Simulation summary

The reaction O-AlMe(OiPr)* + H → O-Al(OiPr)* + CH4 (ligand's removal by a hydrogen atom; following O-H* + AlMe2(OiPr) → O-AlMe(OiPr)* + CH4; the grafted Al is bonded to one O and one OH of the surface) on hydroxylated α-cristobalite SiO2(101) with 4.9 single silanols per nm² (1.63 nm² supercell) was studied in HSE06-D3(BJ)//r²SCAN+rVV10 (remark: not checked against measurements), where its adsorption energy of the reactant before it reacts (negative values mean binding) equals 0.03 eV, its reaction energy with both reactants and products at infinite separation equals -0.80 eV, its reaction energy ΔE, separated reactants → adsorbed products (before desorption) equals -1.04 eV and its desorption energy of the gas-phase product equals 0.24 eV.
Within HSE06-D3(BJ)//r²SCAN+rVV10, the reaction BH3(g) + H* → BH2* + H2(g) (exchange with a surface group; the two bonds swap partners) at a surface Si atom at a step's edge on H-covered Si(001)-2×1 with unrebonded SB steps (4.73 nm² cell) (remark: not checked against measurements) is found to have an adsorption energy of the reactant before it reacts (negative values mean binding) of -0.90 eV, a reaction energy with both reactants and products at infinite separation of -0.06 eV, a reaction energy ΔE, separated reactants → adsorbed products (before desorption) of -0.11 eV and a desorption energy of the gas-phase product of 0.05 eV.